Simulation summary

formula  system  functional  remark  result
bare TiN(100)  MoF6 adsorbed on a full inhibitor layer of ethanol (bound by EtOH → C2H5O* + ½ H2; 6.7 per nm²), less one molecule per cell,, 1.78 nm² cell  optB88-vdW//r2SCAN+rVV10  not checked against measurements  molecular E_ads, negative for exothermic adsorption -3.74 eV
intermediate of the gas-phase ligand exchange Rh(MeCp)(chd) + AlH3 → RhH(chd) + AlH2(MeCp)  singlet, with both the old and the new bonds; chd: 1,3-cyclohexadiene  r2SCAN-D4//ωB97X-D3(BJ)  not checked against measurements  relative enthalpy ΔH at 298 K (isolated reactants taken as zero) -91.5 kJ mol⁻¹
N2 adsorbed on Al/Sc-terminated Al3Sc(111)  -  detailed balance with unit sticking on r2SCAN+rVV10//rev-vdW-DF2  the same calculation in rev-vdW-DF2 missed its lab check on binding energies  log10 of the desorption rate constant in s⁻¹ at 200 °C 7.4; log10 of the desorption rate constant in s⁻¹ at 300 °C 9.1; log10 of the desorption rate constant in s⁻¹ at 400 °C 10.2
amorphous InGaZnO4  O atom (neighbours Ga at 1.84 Å (which has 4 O), Zn at 1.87 Å (4 O), Zn at 1.94 Å (5 O); 2.57 Å from the defect) at interstitial H (charge 0; as H on metal; nearest metals Zn at 2.0 Å, Ga at 2.5 Å, Zn at 2.6 Å, Ga at 2.8 Å and Ga at 3.2 Å)  r²SCAN  a learned potential made the glass; the structure isn't a minimum in HSE06; this form is never the stable one in HSE06  s-channel spin population in the atom's projector augmented-wave sphere 0.002 electrons; p-orbital spin population in the atom's PAW sphere 0.048 electrons